According to GGA-PBEsol, a SrTiO3–SrSnO3 perovskite superlattice with (110) orientation (1 + 1 cation monolayers per repeat, unstressed cell, P21, pseudocubic axes (a ≤ b), single domain, 0 K, clamped (fixed strain)) (remark: the same calculation in r2SCAN+rVV10 missed its lab check; omits the quantum motion that keeps real SrTiO3 non-polar) has a mean static permittivity of 28.3, a static permittivity normal to the layers of 33.8, a static permittivity along a of 31.3, a static permittivity along b of 29.9 and a static permittivity along c of 23.8.
At the HSE level, monoclinic (P21/c) Hf0.5Zr0.5O2 with Al on 6.25% and Ti on 3.12% of cation sites and compensating vacancies on 1.56% of O sites (zero stress, one Zr15Hf14Al2TiO63 special quasirandom structure (SQS)) shows a mean static permittivity (at fixed strain) of 18.6, a lowest principal static permittivity (at fixed strain) of 15.7, a middle principal static permittivity (at fixed strain) of 19.0 and a highest principal static permittivity (at fixed strain) of 20.9.
According to r2SCAN+rVV10 with PBEsol's Born charges and ε∞, rock-salt CaO with 1 Sr for Ca in 16 formula units (stress-free, space group Im-3m, pseudocubic axes a ≤ b ≤ c, single domain at 0 K and fixed strain) (remark: this method missed its lab check) has a mean static permittivity of 14.8, a static permittivity along a of 14.8, a static permittivity along b of 14.8 and a static permittivity along c of 14.8.
According to r2SCAN+rVV10 with PBEsol's Born charges and ε∞, (Nb, Li)-codoped rock-salt MgO (2 Nb and 6 Li replacing Mg, 16 formula units) (lowest arrangement found, stress-free, space group Fmmm, pseudocubic axes a ≤ b ≤ c, single domain at 0 K and fixed strain) (remark: this method missed its lab check; r2SCAN+rVV10 misses the rise in permittivity seen in real (Be,Mg)O films) has a mean static permittivity of 14.5, a static permittivity along a of 13.3, a static permittivity along b of 15.2 and a static permittivity along c of 15.2.
At the GGA-PBEsol level, perovskite SrZrO3 with 1 In and 1 Ta both substituting for Zr per 8 formula units (most stable ordering found, relaxed to zero stress, space group P-1, pc axes ordered a ≤ b ≤ c, single domain at 0 K, clamped lattice) (remark: the same calculation in r2SCAN+rVV10 missed its lab check) shows a mean static permittivity of 37.5, a static permittivity along a of 41.0, a static permittivity along b of 38.4 and a static permittivity along c of 33.3.
According to GGA-PBEsol, perovskite (SrZrO3)_8 containing 1 substitutional Mg at Sr positions (zero-stress equilibrium, Pm structure, pseudocubic a ≤ b ≤ c, single domain, 0 K, fixed strain) (remark: the same calculation in r2SCAN+rVV10 missed its lab check; the cell is polar, so this may be a frozen ferroelectric's response) has a mean static permittivity of 32.7, a static permittivity along a of 33.1, a static permittivity along b of 33.9 and a static permittivity along c of 31.3.
At the DFT-LDA level, Ga-doped tetragonal (P42/nmc) Hf0.75Zr0.25O2 with Ga on 12.5% of cation sites and compensating vacancies on 3.12% of O sites (zero stress, one Hf21Zr7Ga4O62 special quasirandom structure (SQS)) (remark: the same calculation in r2SCAN+rVV10 missed its lab check; the tetragonal cell is distorted, and is tetragonal only on average) shows a mean static permittivity (at fixed strain) of 26.4, a lowest principal static permittivity (at fixed strain) of 23.4, a middle principal static permittivity (at fixed strain) of 26.4 and a highest principal static permittivity (at fixed strain) of 29.2.
At the r²SCAN level, the polar Pca2₁ phase of ZrO2 with 6.25 cat.% Al and H on 3.12% of anion sites (zero stress, one Zr30Al2O62H2 special quasirandom structure (SQS)) shows a mean static permittivity (at fixed strain) of 25.8, a static permittivity along the long axis a (at fixed strain) of 21.1, a static permittivity along b (at fixed strain) of 27.7 and a static permittivity along the polar axis c (at fixed strain) of 28.6.
According to GGA-PBEsol, polar orthorhombic (Pca21) HfO2 with Ba on 6.25% of the cation sites and compensating vacancies on 3.12% of the O sites ((001) film at -2% biaxial strain, one quasi-random Hf30Ba2O62 cell) (remark: not checked against measurements) has a mean static permittivity (at fixed strain) of 21.4, a static permittivity normal to the film (at fixed strain) of 23.6, a mean optical permittivity of 5.12, a static permittivity along the long axis a (at fixed strain) of 19.3, a static permittivity along b (at fixed strain) of 21.2 and a static permittivity along the polar axis c (at fixed strain) of 23.6.
At the r2SCAN+rVV10 with PBEsol's Born charges and ε∞ level, a periodic stack of TiO2 and SnO2 (101) layers sharing one rutile lattice (3 and 1 cation planes in turn, stress-free, space group Pc, the ideal rutile cell's axes, single domain at 0 K and fixed strain) (remark: this method missed its lab check; the rutile cell can't hold a distortion that may lower it; a very soft mode makes the permittivity uncertain normal to the layers; functionals disagree on whether it's polar; undoped rutile TiO2 comes out much too soft) shows a mean static permittivity of 264, a static permittivity normal to the layers of 44.9, a static permittivity along a of 424, a static permittivity along b of 100 and a static permittivity along c of 266.
According to r²SCAN, Li-doped tetragonal (P42/nmc) HfO2 with Li on 6.25% of cation sites and compensating vacancies on 4.69% of O sites (zero stress, one Hf30Li2O61 special quasirandom structure (SQS)) (remark: the same calculation in r2SCAN+rVV10 missed its lab check; the tetragonal cell is distorted, and is tetragonal only on average) has a mean static permittivity (at fixed strain) of 27.9, a lowest principal static permittivity (at fixed strain) of 23.5, a middle principal static permittivity (at fixed strain) of 27.6 and a highest principal static permittivity (at fixed strain) of 32.7.
At the GGA-PBEsol level, rutile TiO2 with 2 Al for Ti and 1 Mo for Ti in 8 formula units (lowest arrangement found, stress-free, space group C2, the ideal rutile cell's axes a ≤ b, single domain at 0 K and fixed strain) (remark: the same calculation in r2SCAN+rVV10 missed its lab check; functionals give different space groups; the cell is polar, so this may be a frozen ferroelectric's response; undoped rutile TiO2 comes out much too soft) shows a mean static permittivity of 106, a static permittivity along a of 125, a static permittivity along b of 125 and a static permittivity along c of 68.4.
According to r2SCAN+rVV10 with PBEsol's Born charges and ε∞, perovskite SrHfO3 with 1 La for Sr and 1 Li for Sr in 8 formula units (lowest arrangement found, stress-free, space group Pm, pseudocubic axes a ≤ b ≤ c, single domain at 0 K and fixed strain) (remark: this method missed its lab check) has a mean static permittivity of 27.6, a static permittivity along a of 31.7, a static permittivity along b of 25.7 and a static permittivity along c of 25.5.
At the r2SCAN+rVV10 level, tetragonal HfO2 (P42/nmc) with anion-sublattice substitution of 3.12% N and 3.12% H (fully relaxed Hf32O60N2H2 supercell) (remark: this method missed its lab check; linear only in small fields; functionals disagree widely) shows a mean static permittivity (at fixed strain) of 82.3, a lowest principal static permittivity (at fixed strain) of 18.2, a middle principal static permittivity (at fixed strain) of 90.7 and a highest principal static permittivity (at fixed strain) of 137.8.
According to GGA-PBEsol, a BaTiO3–CaTiO3 perovskite superlattice with (111) orientation (1 and 1 cation planes in turn, stress-free, space group R3, pseudocubic axes a ≤ b ≤ c, single domain at 0 K and fixed strain) (remark: the same calculation in r2SCAN+rVV10 missed its lab check; the cell is polar, so this may be a frozen ferroelectric's response) has a mean static permittivity of 53.7, a static permittivity normal to the layers of 59.8, a static permittivity along a of 53.7, a static permittivity along b of 53.7 and a static permittivity along c of 53.7.
At the GGA-PBEsol level, tetragonal (P42/nmc) HfO2 with Sr on 6.25% of the cation sites and W on 6.25% of the cation sites (stress-free, one quasi-random Hf28Sr2W2O64 cell) (remark: the same calculation in r2SCAN+rVV10 missed its lab check; the tetragonal cell is distorted, and is tetragonal only on average) shows a mean static permittivity (at fixed strain) of 29.4, a lowest principal static permittivity (at fixed strain) of 25.6, a middle principal static permittivity (at fixed strain) of 29.6 and a highest principal static permittivity (at fixed strain) of 32.9.